Relaxed structures from a DFT study of a Si dangling bond (backed by three C) near the interface of nitrided SiO2 on the polar faces of 4H-SiC

They can include metastable forms and reference structures, such as a clean host or a free molecule. Learned potentials proposed many of the starting structures, and made any amorphous part.

A reaction's end (C83H5N14O62Si122, net moment 1 μB), relaxed in r2SCAN:
286
Lattice="11.0972 0 0 -0.4268 11.089 0 -0.4669 -0.38 26.8402" pbc="T T T"
C 7.981 0.704 0.551
C 2.023 2.062 0.719
C 3.284 7.292 0.703
C 0.207 7.951 0.695
C 10.125 2.942 0.802
C 6.337 6.519 0.763
N 5.001 1.381 0.928
C 1.211 5.061 0.87
N 8.371 8.789 0.893
N 5.401 9.569 0.871
N 2.445 10.253 0.946
N 10.539 10.974 0.902
N 7.091 3.611 0.975
N 4.189 4.288 0.977
N 9.247 5.828 1.011
Si 9.725 1.138 1.317
Si 5.024 7.857 1.291
Si 1.99 8.554 1.341
Si 10.042 9.292 1.303
Si 7.099 10.009 1.263
Si 1.572 0.327 1.368
Si 6.676 1.906 1.358
Si 3.754 2.592 1.369
Si 0.759 3.335 1.433
Si 8.772 4.139 1.438
Si 5.838 4.78 1.443
Si 2.94 5.518 1.434
Si 8.045 7.079 1.412
Si 4.134 10.761 1.369
Si -0.162 6.253 1.475
C 9.678 1.137 3.219
C 6.705 1.86 3.247
C 4.989 7.777 3.205
C 1.988 8.5 3.236
C 10.121 9.242 3.216
C 7.124 10.032 3.191
C 1.572 0.382 3.255
C 3.707 2.596 3.263
C 0.74 3.338 3.298
C 8.826 4.091 3.304
C 5.851 4.832 3.307
C 2.877 5.568 3.3
C -0.124 6.291 3.324
C 7.976 7.06 3.285
C 4.137 10.737 3.254
Si 6.271 0.144 3.884
Si 3.281 0.874 3.896
Si 0.294 1.608 3.892
Si 8.401 2.357 3.896
Si 5.421 3.092 3.904
Si 2.448 3.833 3.92
Si 10.542 4.565 3.93
Si 7.552 5.332 3.929
Si 4.578 6.066 3.912
Si 1.586 6.79 3.916
Si 9.685 7.542 3.913
Si 6.694 8.301 3.868
Si 3.705 9.01 3.871
Si 0.717 9.742 3.88
Si 8.832 10.491 3.853
C 6.27 0.142 5.785
C 3.282 0.879 5.789
C 0.293 1.612 5.783
C 8.406 2.356 5.79
C 5.425 3.096 5.792
C 2.441 3.839 5.803
C 10.542 4.574 5.809
C 7.551 5.328 5.808
C 4.574 6.067 5.798
C 1.581 6.795 5.805
C 9.682 7.541 5.798
C 6.689 8.286 5.775
C 3.705 9.008 5.777
C 0.722 9.741 5.777
C 8.83 10.485 5.759
Si 1.575 0.375 6.403
Si 9.683 1.114 6.4
Si 6.7 1.863 6.421
Si 3.721 2.605 6.416
Si 0.729 3.34 6.415
Si 8.827 4.089 6.415
Si 5.845 4.826 6.424
Si 2.87 5.568 6.423
Si -0.135 6.309 6.419
Si 7.973 7.054 6.425
Si 4.988 7.788 6.423
Si 2.002 8.518 6.428
Si 10.112 9.263 6.415
Si 7.122 10.003 6.412
Si 4.133 10.735 6.413
C 1.576 0.372 8.285
C 9.683 1.111 8.28
C 6.699 1.868 8.311
C 3.725 2.609 8.295
C 0.729 3.344 8.297
C 8.82 4.096 8.288
C 5.84 4.825 8.31
C 2.871 5.569 8.302
C -0.141 6.315 8.297
C 7.974 7.051 8.317
C 4.986 7.784 8.315
C 2 8.518 8.327
C 10.113 9.267 8.308
C 7.12 10 8.305
C 4.129 10.736 8.306
Si -0.125 -0.1 8.94
Si 7.979 0.634 8.944
Si 4.99 1.372 8.942
Si 2.027 2.086 8.894
Si 10.085 2.845 8.876
Si 7.123 3.599 8.941
Si 1.157 5.103 8.9
Si 9.259 5.814 8.948
Si 6.265 6.549 8.949
Si 8.407 8.778 8.947
Si 5.409 9.506 8.947
Si 4.138 4.334 8.953
Si 3.284 7.287 8.969
Si 0.285 8.029 8.959
Si 2.423 10.242 8.957
C 10.078 2.843 10.727
C 7.978 0.632 10.839
C 4.984 1.377 10.84
C 2.036 2.076 10.758
C 7.132 3.602 10.839
C 1.159 5.115 10.764
C 6.266 6.534 10.837
C 8.419 8.789 10.837
C 5.392 9.508 10.837
C -0.118 -0.09 10.851
C 4.139 4.335 10.865
C 9.257 5.817 10.852
C 3.285 7.283 10.875
C 0.275 8.026 10.872
C 2.413 10.238 10.873
Si 0.724 3.343 11.161
Si 9.695 1.147 11.442
Si 6.695 1.876 11.443
Si 8.857 4.078 11.444
Si 1.58 0.401 11.507
Si 3.697 2.609 11.468
Si 5.858 4.828 11.482
Si 2.844 5.554 11.495
Si -0.133 6.286 11.497
Si 7.95 7.083 11.466
Si 5.026 7.775 11.51
Si 1.984 8.5 11.493
Si 10.11 9.286 11.484
Si 7.098 9.971 11.468
Si 4.13 10.737 11.461
C 0.726 3.334 12.887
C 6.674 1.904 13.319
C 8.005 7.05 13.346
C 9.72 1.18 13.35
C 3.68 2.617 13.383
C 8.896 4.059 13.372
C 5.897 4.842 13.408
C 2.817 5.502 13.444
C 4.916 7.717 13.439
C 1.951 8.496 13.389
C 10.097 9.317 13.409
C 7.105 10.06 13.357
C 4.128 10.723 13.361
C 1.582 0.423 13.508
C -0.13 6.261 13.464
Si 6.663 8.286 13.734
Si 6.248 0.19 13.942
Si 0.351 1.846 13.91
Si 8.399 2.367 13.929
Si 2.204 3.739 13.899
Si -0.379 4.389 13.911
Si 7.66 5.33 13.948
Si 3.66 8.994 13.931
Si 3.324 0.896 14.017
Si 5.412 3.138 13.992
Si 9.673 7.582 13.98
Si 8.795 10.573 13.957
Si 4.535 5.967 14.06
Si 1.568 6.739 14.091
Si 0.704 9.753 14.081
C 0.729 3.303 15.209
O 3.628 0.975 15.649
O 8.379 2.204 15.577
O 7.942 5.449 15.578
O 3.494 8.971 15.572
O 8.538 10.731 15.609
N 6.291 0.402 15.712
O 4.594 5.715 15.726
N 9.488 7.774 15.709
N 6.533 8.399 15.679
N 5.369 3.11 15.763
N 0.731 9.434 15.84
N 1.648 6.808 15.881
H 6.003 9.235 15.949
H 6.035 7.605 16.082
H 7.456 8.469 16.112
Si 7.919 0.774 16.203
Si 5.044 1.474 16.306
H 0.715 3.276 16.298
Si 2.136 8.455 16.307
Si 9.014 6.287 16.456
Si 5.017 4.497 16.747
O 10.389 5.434 16.727
Si -0.612 8.771 16.726
Si 0.641 6.259 17.198
O 6.129 5.168 17.743
O 0.044 7.682 17.749
O 7.913 0.873 17.785
O 3.917 3.941 17.847
O 8.241 6.746 17.779
O 2.602 8.447 17.836
O 4.904 1.524 17.926
O 9.737 9.665 17.855
O 1.184 5.658 18.627
Si 6.899 6.321 18.566
O 5.993 7.671 18.695
O 0.312 0.617 18.811
Si 3.998 2.599 18.771
O 2.518 1.995 18.99
Si 10.019 10.463 19.231
Si 7.633 0.395 19.293
O 6.055 10.326 19.326
Si 2.486 8.856 19.381
O 2.112 10.428 19.425
Si 1.734 0.737 19.587
O 9.023 -0.211 19.807
Si 5.56 8.827 19.759
O 7.45 5.795 19.974
Si 0.699 6.374 20.043
O 3.972 8.754 19.999
O 10.155 6.21 20.132
O 1.449 7.836 20.109
O 7.41 1.741 20.152
O 4.635 2.822 20.23
O -0.373 9.798 20.569
Si 8.828 5.513 20.786
O 8.943 3.885 20.894
O 1.393 0.87 21.179
O 6.251 8.431 21.155
Si 7.923 2.706 21.364
O 1.203 5.649 21.405
Si 5.131 2.62 21.753
Si 0.206 10.667 21.84
O 6.553 3.386 21.922
O 5.44 1.074 22.152
O 8.588 6.143 22.242
O 7.595 10.42 22.163
O 8.654 1.826 22.512
Si 6.609 9.2 22.518
O 10.521 0.025 22.788
O 3.985 3.119 22.76
O 1.269 9.904 22.797
Si 8.968 0.317 23.016
Si 1.296 5.782 23.011
O 5.303 9.806 23.242
O 2.346 6.926 23.449
Si 5.279 0.237 23.532
Si 7.734 6.61 23.513
O 7.339 8.163 23.472
O 1.835 4.373 23.561
O 6.402 5.703 23.672
O -0.099 6.125 23.74
O 3.717 0.23 23.861
Si 3.187 3.66 24.049
Si 2.038 10.36 24.159
O 8.614 -0.003 24.579
O 4.592 7.318 24.685
O 6.139 0.863 24.774
O 4.205 4.678 24.786
Si 5.299 5.863 24.834
O 8.638 6.536 24.828
Si 2.996 7.527 24.795
O 2.581 9.064 24.931
O 1.504 0.132 25.122
O 2.649 2.529 25.073
Si 10.129 6.048 25.107
O -0.056 2.156 25.209
O 8.27 2.359 25.347
Si 7.597 0.86 25.521
O 9.979 4.464 25.46
Si 1.421 1.652 25.686
Si 9.732 2.907 25.826
O 2.533 6.705 26.122
O -0.282 7.144 26.124
O 6.13 5.872 26.212
H 0.789 4.687 26.62

A reaction's end (C83H5N14O62Si122, net moment 1 μB), relaxed in r2SCAN:
286
Lattice="11.0972 0 0 -0.4268 11.089 0 -0.4669 -0.38 26.8402" pbc="T T T"
C 7.983 0.706 0.556
C 2.023 2.064 0.72
C 3.283 7.293 0.703
C 0.205 7.953 0.692
C 10.126 2.943 0.803
C 6.339 6.521 0.761
N 5.002 1.384 0.93
C 1.212 5.064 0.871
N 8.371 8.792 0.894
N 5.402 9.572 0.873
N 2.446 10.256 0.948
N 10.54 10.976 0.904
N 7.091 3.613 0.977
N 4.189 4.291 0.979
N 9.247 5.83 1.012
Si 9.726 1.14 1.318
Si 5.024 7.859 1.287
Si 1.99 8.557 1.338
Si 10.042 9.294 1.302
Si 7.1 10.013 1.263
Si 1.573 0.33 1.369
Si 6.677 1.909 1.359
Si 3.754 2.595 1.369
Si 0.76 3.338 1.432
Si 8.773 4.142 1.437
Si 5.838 4.783 1.442
Si 2.941 5.521 1.435
Si 8.046 7.082 1.411
Si 4.135 10.764 1.369
Si -0.162 6.256 1.473
C 9.68 1.141 3.221
C 6.706 1.864 3.25
C 4.99 7.78 3.204
C 1.988 8.504 3.235
C 10.122 9.246 3.216
C 7.125 10.036 3.192
C 1.574 0.385 3.257
C 3.708 2.599 3.265
C 0.741 3.341 3.298
C 8.827 4.095 3.304
C 5.852 4.836 3.308
C 2.878 5.571 3.301
C -0.123 6.295 3.323
C 7.976 7.064 3.285
C 4.138 10.741 3.256
Si 6.272 0.148 3.885
Si 3.283 0.877 3.898
Si 0.296 1.612 3.892
Si 8.403 2.361 3.896
Si 5.422 3.097 3.905
Si 2.449 3.836 3.919
Si 10.543 4.569 3.929
Si 7.553 5.336 3.928
Si 4.579 6.07 3.911
Si 1.587 6.794 3.915
Si 9.686 7.546 3.912
Si 6.695 8.305 3.867
Si 3.706 9.013 3.87
Si 0.717 9.746 3.88
Si 8.833 10.494 3.853
C 6.271 0.147 5.786
C 3.285 0.883 5.792
C 0.296 1.616 5.783
C 8.408 2.36 5.79
C 5.427 3.103 5.794
C 2.443 3.843 5.802
C 10.544 4.578 5.808
C 7.553 5.333 5.809
C 4.575 6.072 5.799
C 1.582 6.8 5.804
C 9.683 7.546 5.799
C 6.69 8.291 5.776
C 3.706 9.013 5.778
C 0.722 9.745 5.778
C 8.832 10.489 5.759
Si 1.576 0.38 6.404
Si 9.685 1.12 6.399
Si 6.702 1.869 6.42
Si 3.722 2.61 6.417
Si 0.731 3.345 6.414
Si 8.829 4.094 6.413
Si 5.847 4.834 6.427
Si 2.871 5.572 6.42
Si -0.133 6.313 6.417
Si 7.974 7.059 6.424
Si 4.99 7.793 6.423
Si 2.003 8.523 6.426
Si 10.112 9.268 6.416
Si 7.124 10.008 6.41
Si 4.136 10.739 6.416
C 1.579 0.377 8.285
C 9.685 1.117 8.278
C 6.701 1.875 8.31
C 3.727 2.616 8.296
C 0.732 3.349 8.295
C 8.822 4.101 8.287
C 5.842 4.834 8.316
C 2.872 5.574 8.299
C -0.139 6.32 8.295
C 7.975 7.057 8.318
C 4.988 7.789 8.315
C 2 8.524 8.325
C 10.113 9.272 8.312
C 7.123 10.007 8.305
C 4.134 10.74 8.313
Si -0.122 -0.094 8.941
Si 7.982 0.643 8.937
Si 4.992 1.38 8.944
Si 2.029 2.092 8.895
Si 10.089 2.851 8.874
Si 7.125 3.605 8.943
Si 1.159 5.108 8.899
Si 9.261 5.819 8.943
Si 8.407 8.783 8.947
Si 5.415 9.509 8.948
Si 4.138 4.34 8.956
Si 6.267 6.558 8.954
Si 3.281 7.292 8.96
Si 0.286 8.034 8.958
Si 2.425 10.248 8.958
C 10.082 2.851 10.723
C -0.115 -0.084 10.849
C 7.984 0.651 10.834
C 4.987 1.383 10.84
C 2.039 2.083 10.757
C 7.131 3.612 10.837
C 1.161 5.122 10.76
C 9.263 5.818 10.849
C 8.408 8.792 10.843
C 5.409 9.503 10.846
C 4.14 4.343 10.865
C 6.268 6.558 10.854
C 3.27 7.287 10.865
C 0.273 8.032 10.869
C 2.418 10.244 10.871
Si 0.728 3.351 11.163
Si 9.704 1.161 11.444
Si 8.858 4.078 11.448
Si 1.584 0.409 11.51
Si 6.694 1.889 11.45
Si 3.698 2.616 11.474
Si 5.857 4.832 11.496
Si 2.842 5.559 11.506
Si -0.126 6.29 11.5
Si 7.981 7.063 11.46
Si 4.973 7.771 11.492
Si 1.978 8.511 11.494
Si 10.111 9.293 11.488
Si 7.115 10.018 11.455
Si 4.135 10.744 11.466
C 0.734 3.347 12.887
C 9.722 1.188 13.345
C 6.679 1.897 13.322
C 7.984 7.085 13.339
C 7.108 10.027 13.338
C 3.681 2.627 13.387
C 8.892 4.067 13.358
C 5.899 4.828 13.41
C 2.835 5.529 13.436
C 4.95 7.761 13.402
C 1.956 8.506 13.384
C 10.105 9.324 13.405
C 4.13 10.735 13.358
C 1.585 0.432 13.504
C -0.131 6.269 13.459
Si 6.253 0.174 13.95
Si 0.356 1.858 13.911
Si 8.402 2.378 13.934
Si 2.212 3.766 13.903
Si -0.384 4.396 13.908
Si 3.671 9.009 13.919
Si 8.799 10.572 13.949
Si 3.325 0.905 14.018
Si 5.414 3.133 14.007
Si 7.646 5.348 13.965
Si 9.673 7.593 13.977
Si 6.667 8.293 13.965
Si 4.587 5.987 14.113
Si 1.574 6.746 14.092
Si 0.71 9.763 14.083
C 0.729 3.316 15.207
H 6.193 6.689 15.228
O 3.631 0.966 15.647
O 8.385 2.203 15.578
O 8.077 5.369 15.561
O 3.503 8.957 15.558
O 8.549 10.747 15.591
N 6.298 0.412 15.701
O 4.352 5.581 15.732
N 9.522 7.764 15.701
N 6.53 8.321 15.701
N 5.372 3.093 15.776
N 0.74 9.45 15.839
N 1.647 6.826 15.876
H 5.641 8.556 16.125
Si 7.919 0.768 16.202
Si 5.051 1.458 16.309
H 0.709 3.29 16.296
Si 2.142 8.464 16.305
H 7.315 8.508 16.307
Si 9.051 6.282 16.459
Si -0.603 8.774 16.721
Si 4.966 4.471 16.756
O 10.426 5.439 16.755
Si 0.666 6.273 17.207
O 6.102 5.201 17.677
O 7.918 0.862 17.785
O 8.257 6.739 17.767
O 0.067 7.699 17.753
O 2.615 8.461 17.832
O 9.735 9.664 17.846
O 4.901 1.489 17.93
O 3.919 3.906 17.89
Si 6.891 6.329 18.518
O 1.214 5.671 18.633
O 6.006 7.683 18.696
O 0.308 0.606 18.821
Si 4.004 2.557 18.791
O 2.518 1.976 19.012
Si 10.015 10.449 19.231
Si 7.633 0.388 19.294
O 6.048 10.332 19.344
Si 2.493 8.851 19.383
O 2.111 10.419 19.442
Si 1.726 0.722 19.602
O 9.018 -0.231 19.809
Si 5.564 8.825 19.764
O 7.443 5.77 19.924
Si 0.703 6.375 20.043
O 3.976 8.745 20.004
O 10.158 6.206 20.119
O 1.454 7.836 20.114
O 7.422 1.737 20.154
O 4.648 2.778 20.246
O -0.38 9.781 20.571
Si 8.816 5.514 20.753
O 8.944 3.889 20.891
O 1.379 0.855 21.193
O 6.246 8.428 21.165
Si 7.934 2.704 21.363
O 1.202 5.647 21.405
Si 5.145 2.603 21.768
Si 0.197 10.646 21.845
O 6.564 3.375 21.933
O 5.455 1.059 22.173
O 8.566 6.157 22.206
O 7.577 10.428 22.169
O 8.673 1.826 22.511
Si 6.604 9.199 22.525
O 10.513 -0.005 22.798
O 3.997 3.108 22.772
O 1.264 9.889 22.804
Si 8.965 0.313 23.018
Si 1.3 5.777 23.009
O 5.3 9.793 23.265
Si 5.278 0.225 23.549
Si 7.731 6.61 23.494
O 2.349 6.922 23.452
O 7.345 8.167 23.477
O 1.842 4.369 23.558
O 6.395 5.709 23.664
O -0.095 6.118 23.738
O 3.713 0.222 23.867
Si 3.193 3.656 24.052
Si 2.033 10.353 24.163
O 8.61 -0.001 24.583
O 4.591 7.318 24.7
O 6.131 0.856 24.794
O 4.207 4.678 24.791
Si 5.301 5.863 24.834
O 8.637 6.519 24.807
Si 2.993 7.524 24.798
O 2.575 9.059 24.941
O 1.502 0.129 25.126
O 2.65 2.529 25.078
Si 10.128 6.045 25.1
O -0.057 2.153 25.211
O 8.266 2.361 25.351
Si 7.595 0.861 25.526
O 9.983 4.463 25.466
Si 1.421 1.65 25.686
Si 9.731 2.906 25.825
O 2.526 6.701 26.125
O -0.292 7.146 26.121
O 6.137 5.869 26.211
H 0.791 4.689 26.621

A reaction's end (C83H5N14O62Si122, net moment 1 μB), relaxed in r2SCAN:
286
Lattice="11.0972 0 0 -0.4268 11.089 0 -0.4669 -0.38 26.8402" pbc="T T T"
C 7.981 0.704 0.551
C 2.023 2.062 0.719
C 3.284 7.292 0.703
C 0.207 7.951 0.695
C 10.125 2.942 0.802
C 6.337 6.519 0.763
N 5.001 1.381 0.928
C 1.211 5.061 0.87
N 8.371 8.789 0.893
N 5.401 9.569 0.871
N 2.445 10.253 0.946
N 10.539 10.974 0.902
N 7.091 3.611 0.975
N 4.189 4.288 0.977
N 9.247 5.828 1.011
Si 9.725 1.138 1.317
Si 5.024 7.857 1.291
Si 1.99 8.554 1.341
Si 10.042 9.292 1.303
Si 7.099 10.009 1.263
Si 1.572 0.327 1.368
Si 6.676 1.906 1.358
Si 3.754 2.592 1.369
Si 0.76 3.335 1.433
Si 8.772 4.139 1.438
Si 5.838 4.78 1.443
Si 2.94 5.518 1.434
Si 8.045 7.08 1.412
Si 4.134 10.761 1.369
Si -0.162 6.253 1.475
C 9.678 1.137 3.219
C 6.705 1.86 3.247
C 4.989 7.777 3.205
C 1.988 8.501 3.236
C 10.121 9.242 3.216
C 7.124 10.032 3.191
C 1.572 0.382 3.255
C 3.707 2.596 3.263
C 0.74 3.338 3.298
C 8.826 4.092 3.304
C 5.851 4.832 3.307
C 2.877 5.568 3.3
C -0.124 6.291 3.324
C 7.976 7.06 3.285
C 4.137 10.737 3.254
Si 6.272 0.144 3.884
Si 3.281 0.874 3.896
Si 0.294 1.609 3.892
Si 8.402 2.357 3.896
Si 5.421 3.093 3.904
Si 2.448 3.833 3.92
Si 10.542 4.565 3.93
Si 7.552 5.332 3.928
Si 4.578 6.067 3.912
Si 1.586 6.79 3.916
Si 9.685 7.542 3.913
Si 6.695 8.301 3.868
Si 3.705 9.01 3.871
Si 0.717 9.742 3.88
Si 8.832 10.491 3.853
C 6.27 0.142 5.785
C 3.282 0.879 5.789
C 0.293 1.612 5.783
C 8.406 2.356 5.789
C 5.425 3.096 5.792
C 2.441 3.839 5.803
C 10.542 4.574 5.809
C 7.551 5.328 5.808
C 4.574 6.067 5.798
C 1.581 6.795 5.805
C 9.682 7.541 5.798
C 6.689 8.286 5.775
C 3.705 9.008 5.777
C 0.722 9.741 5.777
C 8.83 10.485 5.759
Si 1.575 0.375 6.403
Si 9.683 1.115 6.4
Si 6.7 1.863 6.421
Si 3.721 2.605 6.415
Si 0.729 3.34 6.415
Si 8.827 4.089 6.415
Si 5.845 4.826 6.424
Si 2.87 5.568 6.423
Si -0.135 6.309 6.419
Si 7.973 7.054 6.425
Si 4.988 7.788 6.423
Si 2.002 8.518 6.428
Si 10.112 9.263 6.415
Si 7.122 10.003 6.412
Si 4.133 10.735 6.412
C 1.576 0.372 8.285
C 9.683 1.111 8.28
C 6.699 1.868 8.311
C 3.725 2.609 8.295
C 0.729 3.344 8.297
C 8.82 4.096 8.288
C 5.84 4.825 8.31
C 2.871 5.569 8.302
C -0.141 6.315 8.297
C 7.974 7.051 8.317
C 4.986 7.784 8.314
C 2 8.518 8.327
C 10.114 9.267 8.308
C 7.121 10 8.305
C 4.129 10.736 8.306
Si -0.125 -0.1 8.94
Si 7.979 0.634 8.944
Si 4.99 1.372 8.942
Si 2.027 2.086 8.894
Si 10.085 2.845 8.876
Si 7.123 3.599 8.941
Si 1.157 5.103 8.9
Si 9.259 5.814 8.948
Si 6.265 6.549 8.949
Si 8.407 8.778 8.947
Si 5.409 9.506 8.947
Si 4.138 4.334 8.953
Si 3.284 7.287 8.969
Si 0.285 8.029 8.959
Si 2.423 10.242 8.957
C 10.078 2.843 10.727
C 7.978 0.632 10.839
C 4.984 1.377 10.84
C 2.036 2.076 10.758
C 7.132 3.602 10.839
C 1.159 5.115 10.764
C 6.267 6.534 10.837
C 8.419 8.789 10.837
C 5.392 9.508 10.837
C -0.118 -0.09 10.851
C 4.14 4.335 10.865
C 9.257 5.817 10.852
C 3.285 7.283 10.875
C 0.275 8.026 10.872
C 2.413 10.238 10.873
Si 0.724 3.343 11.161
Si 9.695 1.147 11.442
Si 6.695 1.876 11.443
Si 8.857 4.078 11.444
Si 1.58 0.401 11.507
Si 3.697 2.609 11.468
Si 5.858 4.828 11.482
Si 2.844 5.554 11.495
Si -0.132 6.286 11.496
Si 7.951 7.083 11.466
Si 5.026 7.775 11.51
Si 1.984 8.5 11.493
Si 10.11 9.286 11.484
Si 7.098 9.971 11.468
Si 4.131 10.737 11.46
C 0.726 3.334 12.887
C 6.674 1.904 13.319
C 8.005 7.05 13.346
C 9.721 1.18 13.35
C 3.68 2.617 13.383
C 8.896 4.059 13.372
C 5.897 4.842 13.408
C 2.817 5.502 13.444
C 4.916 7.717 13.439
C 1.952 8.496 13.388
C 10.097 9.317 13.409
C 7.105 10.06 13.357
C 4.128 10.722 13.361
C 1.582 0.423 13.508
C -0.131 6.261 13.464
Si 6.663 8.286 13.733
Si 6.248 0.19 13.942
Si 0.351 1.846 13.91
Si 8.399 2.367 13.929
Si 2.204 3.739 13.899
Si -0.379 4.389 13.911
Si 7.66 5.33 13.948
Si 3.66 8.994 13.931
Si 3.324 0.896 14.017
Si 5.412 3.138 13.992
Si 9.673 7.582 13.979
Si 8.795 10.573 13.957
Si 4.535 5.967 14.06
Si 1.568 6.739 14.091
Si 0.704 9.753 14.081
C 0.729 3.304 15.209
O 3.628 0.974 15.649
O 8.379 2.204 15.577
O 7.942 5.448 15.578
O 3.494 8.971 15.572
O 8.538 10.731 15.609
N 6.291 0.402 15.712
O 4.594 5.715 15.726
N 9.488 7.774 15.709
N 6.532 8.399 15.679
N 5.369 3.11 15.763
N 0.731 9.434 15.84
N 1.648 6.807 15.881
H 6.002 9.235 15.949
H 6.035 7.605 16.082
H 7.455 8.47 16.112
Si 7.919 0.774 16.203
Si 5.044 1.474 16.306
H 0.715 3.276 16.298
Si 2.136 8.454 16.306
Si 9.014 6.287 16.456
Si 5.017 4.497 16.748
O 10.388 5.435 16.727
Si -0.612 8.771 16.726
Si 0.641 6.258 17.198
O 6.129 5.169 17.743
O 0.045 7.681 17.749
O 7.913 0.873 17.785
O 3.917 3.941 17.847
O 8.241 6.747 17.779
O 2.602 8.447 17.836
O 4.904 1.524 17.926
O 9.738 9.665 17.855
O 1.184 5.658 18.627
Si 6.898 6.321 18.566
O 5.993 7.671 18.696
O 0.31 0.618 18.812
Si 3.998 2.599 18.771
O 2.518 1.995 18.989
Si 10.019 10.463 19.232
Si 7.633 0.395 19.293
O 6.054 10.327 19.326
Si 2.486 8.856 19.38
O 2.111 10.427 19.424
Si 1.733 0.737 19.587
O 9.022 -0.213 19.807
Si 5.56 8.828 19.76
O 7.45 5.795 19.974
Si 0.699 6.374 20.043
O 3.972 8.755 20
O 10.155 6.209 20.131
O 1.448 7.836 20.109
O 7.41 1.741 20.152
O 4.635 2.822 20.23
O -0.374 9.798 20.57
Si 8.828 5.513 20.786
O 8.943 3.885 20.893
O 1.394 0.87 21.179
O 6.25 8.431 21.155
Si 7.923 2.706 21.364
O 1.203 5.649 21.405
Si 5.131 2.62 21.753
Si 0.206 10.667 21.84
O 6.553 3.386 21.922
O 5.44 1.073 22.152
O 8.589 6.143 22.242
O 7.595 10.42 22.163
O 8.654 1.826 22.512
Si 6.609 9.2 22.518
O 10.522 0.025 22.788
O 3.984 3.119 22.76
O 1.269 9.904 22.797
Si 8.968 0.317 23.016
Si 1.296 5.782 23.011
O 5.303 9.806 23.242
O 2.346 6.927 23.449
Si 5.279 0.237 23.532
Si 7.735 6.61 23.513
O 7.339 8.163 23.472
O 1.835 4.373 23.561
O 6.403 5.703 23.672
O -0.098 6.125 23.74
O 3.717 0.23 23.862
Si 3.187 3.66 24.049
Si 2.038 10.36 24.16
O 8.614 -0.003 24.579
O 4.592 7.318 24.685
O 6.139 0.863 24.774
O 4.205 4.678 24.785
Si 5.299 5.862 24.834
O 8.638 6.536 24.828
Si 2.996 7.527 24.795
O 2.582 9.064 24.932
O 1.504 0.132 25.123
O 2.649 2.529 25.073
Si 10.129 6.048 25.107
O -0.056 2.156 25.209
O 8.27 2.359 25.347
Si 7.597 0.86 25.521
O 9.979 4.464 25.46
Si 1.421 1.652 25.686
Si 9.732 2.907 25.826
O 2.534 6.705 26.122
O -0.282 7.144 26.124
O 6.13 5.872 26.212
H 0.79 4.687 26.62
